DFT results

1. normal C-C bond near the interface between SiO₂ and the polar faces of 4H-SiC (model 4), 1.1 Å into the 4H-SiC from interface 1, the Si face, (0001), of 4H-SiC against SiO2, total charge 0, reaction: C-C + H2S → C-SH + H-C: DFT-r2SCAN (remark: one path at one site in one model; an end point may not be fully relaxed; not checked against measurements) initial-state energy relative to the isolated neutral site and gas-phase H₂S 1.38 eV